Calculated properties

With r2SCAN+rVV10 on r2SCAN geometries, we obtain for an extra Li atom in porous organosilicate glass (SiCOH) with two methyl groups to three Si (charge +1, mean over cells) (remark: not checked against measurements; the glass is a bond-switching model) an effective migration barrier over 10 Å, measured from the lowest site of 0.71 eV.
With r2SCAN+rVV10 on r2SCAN geometries, we obtain for an extra Mo atom in amorphous Si4O5N2 (charge +1, mean over cells) (remark: not checked against measurements; a learned potential made the glass; a saddle is unconfirmed; an electronic state is unsure) an effective migration barrier over 10 Å, measured from the lowest site of 2.45 eV.
Calculations on an extra Cs atom in hydrogenated amorphous silicon carbonitride (SiCN:H) with 39% H (charge +1, mean over cells) with r2SCAN+rVV10 on r2SCAN geometries (remark: not checked against measurements; the glass is a bond-switching model) yield an effective migration barrier over 10 Å, measured from the lowest site of 1.08 eV.
With PBEsol on r2SCAN geometries, we obtain for an interstitial Li in organosilicate glass (SiCOH) with CH$_2$ making up a quarter of the inter-silicon bridges (charge state +1, averaged over cells) (remark: not checked against measurements; the glass is a bond-switching model) an effective migration barrier over 10 Å, measured from the lowest site of 0.65 eV.
With r2SCAN+rVV10 on r2SCAN geometries, we obtain for amorphous Al$_2$O$_3$ with one added Be atom (charge state +2, averaged over cells) (remark: not checked against measurements; a learned potential made the glass) an effective migration barrier over 10 Å, measured from the lowest site of 2.55 eV.
Calculations on an Ga-atom interstitial in amorphous SiCN:H film material with hydrogen concentration of 21 at.% (charge state 0, averaged over cells) with r2SCAN+rVV10 on r2SCAN geometries (remark: not checked against measurements; the glass is a bond-switching model; charge or spin leaves the guest in some cells; the guest binds to a flaw of the glass in some cells) yield an effective migration barrier over 10 Å, measured from the lowest site of 3.48 eV.
With HSE06 on r2SCAN geometries, we obtain for an extra K atom in amorphous AlN (charge +1, mean over cells) (remark: not checked against measurements; a learned potential made the glass; a lower path may be missing) an effective migration barrier over 10 Å, measured from the lowest site of 4.44 eV.
Calculations on an interstitial Mo atom in porous organosilicate glass (SiCOH) with two methyls per three Si atoms (charge state 0, averaged over cells) with r2SCAN+rVV10 on r2SCAN geometries (remark: not checked against measurements; the glass is a bond-switching model; a saddle is unconfirmed) yield an effective migration barrier over 10 Å, measured from the lowest site of 2.57 eV.
Calculations on an extra Mo atom in amorphous In2O3 (charge +6, mean over cells) with PBEsol on r2SCAN geometries (remark: not checked against measurements; a learned potential made the glass; a saddle is unconfirmed; a lower path may be missing) yield an effective migration barrier over 10 Å, measured from the lowest site of 4.97 eV.
Calculations on amorphous Al$_2$O$_3$ with one added Ir atom (charge state +1, averaged over cells) with DD-PBE0 on r2SCAN geometries (remark: not checked against measurements; a learned potential made the glass; a lower path may be missing; a saddle is unconfirmed) yield an effective migration barrier over 10 Å, measured from the lowest site of 3.37 eV.
With PBEsol on r2SCAN geometries, we obtain for an Ba-atom interstitial in amorphous SiCN:H film material with hydrogen concentration of 39 at.% (charge state 0, averaged over cells) (remark: not checked against measurements; the glass is a bond-switching model) an effective migration barrier over 10 Å, measured from the lowest site of 2.32 eV.
With DD-PBE0 on r2SCAN geometries, we obtain for interstitial In in a-C:H (36 at.% H) (charge state +1, averaged over cells) (remark: not checked against measurements; the glass is a bond-switching model) an effective migration barrier over 10 Å, measured from the lowest site of 1.76 eV.
Calculations on an extra K atom in porous organosilicate glass (SiCOH) with two methyl groups to three Si (charge 0, mean over cells) with PBEsol on r2SCAN geometries (remark: not checked against measurements; the glass is a bond-switching model; charge or spin leaves the guest in some cells) yield an effective migration barrier over 10 Å, measured from the lowest site of 0.29 eV.
With r2SCAN+rVV10 on r2SCAN geometries, we obtain for an interstitial Cd in organosilicate glass (SiCOH) with CH$_2$ making up a quarter of the inter-silicon bridges (charge state 0, averaged over cells) (remark: not checked against measurements; the glass is a bond-switching model; a saddle is unconfirmed) an effective migration barrier over 10 Å, measured from the lowest site of 0.98 eV.
Calculations on interstitial Ga in amorphous SiBCN containing 8% H (charge state +1, averaged over cells) with HSE06 on r2SCAN geometries (remark: not checked against measurements; the glass is a bond-switching model; the guest binds to a flaw of the glass in some cells; may be too low, as a lower state was found; a lower path may be missing) yield an effective migration barrier over 10 Å, measured from the lowest site of 2.28 eV.
With HSE06 on r2SCAN geometries, we obtain for an extra Ru atom in amorphous Hf2Si2O5N2 (charge +1, mean over cells) (remark: not checked against measurements; a learned potential made the glass; an electronic state is unsure; a lower path may be missing) an effective migration barrier over 10 Å, measured from the lowest site of 2.67 eV.
Calculations on an extra La atom in amorphous Si3N4 (charge +1, mean over cells) with r2SCAN+rVV10 on r2SCAN geometries (remark: not checked against measurements; a learned potential made the glass; the guest binds to a flaw of the glass in some cells; a lower path may be missing; an electronic state is unsure) yield an effective migration barrier over 10 Å, measured from the lowest site of 7.00 eV.
Calculations on amorphous HfO$_2$ with one added Ir atom (charge state 0, averaged over cells) with DFT (r2SCAN) (remark: not checked against measurements; a learned potential made the glass; a lower path may be missing) yield an effective migration barrier over 10 Å, measured from the lowest site of 3.06 eV.
With PBEsol on r2SCAN geometries, we obtain for amorphous HfSiO$_4$ with one added Al atom (charge state +3, averaged over cells) (remark: not checked against measurements; a learned potential made the glass) an effective migration barrier over 10 Å, measured from the lowest site of 3.02 eV.
Calculations on an interstitial In atom in porous organosilicate glass (SiCOH) with two methyls per three Si atoms (charge state +1, averaged over cells) with DFT (r2SCAN) (remark: not checked against measurements; the glass is a bond-switching model) yield an effective migration barrier over 10 Å, measured from the lowest site of 0.42 eV.
With DD-PBE0 on r2SCAN geometries, we obtain for Sn_i in CDO (SiCOH), CH3/Si = 2/3 (charge state 0, averaged over cells) (remark: not checked against measurements; the glass is a bond-switching model) an effective migration barrier over 10 Å, measured from the lowest site of 2.44 eV.
Calculations on an extra Cs atom in fluorosilicate glass (SiOF) with 7% F (charge +1, mean over cells) with r2SCAN+rVV10 on r2SCAN geometries (remark: not checked against measurements; the glass is a bond-switching model) yield an effective migration barrier over 10 Å, measured from the lowest site of 1.73 eV.
With DD-PBE0 on r2SCAN geometries, we obtain for one Na atom inserted into a silicon-rich a-SiN:H network containing 13% hydrogen (charge state +1, averaged over cells) (remark: not checked against measurements; the glass is a bond-switching model; a lower path may be missing) an effective migration barrier over 10 Å, measured from the lowest site of 2.27 eV.
Calculations on amorphous Si$_4$O$_5$N$_2$ with one added Cu atom (charge state +1, averaged over cells) with HSE06 on r2SCAN geometries (remark: not checked against measurements; a learned potential made the glass) yield an effective migration barrier over 10 Å, measured from the lowest site of 1.77 eV.